Simulation summary

When monoclinic MgZn2AsClI2 (space group Pm, no. 6) is calculated with DFT-HSE06 (remark: doubtful: it includes the strain energy of another functional's geometry), the E_mix (ref. Zn3AsClI2 and Mg3AsClI2, both Pm) is -39.01 meV per atom.